Q: What does ωB97M-V/SMD//B3LYP-D4 with no outer waters give for [TiF(H2O)5]²⁺(aq) (octahedral structure, 2S + 1 = 2)?
A: The WBI of the Ti-F bond is 0.81, the smallest WBI between Ti and a coordinated water molecule is 0.30 and the largest Wiberg index between titanium and any aqua ligand is 0.38.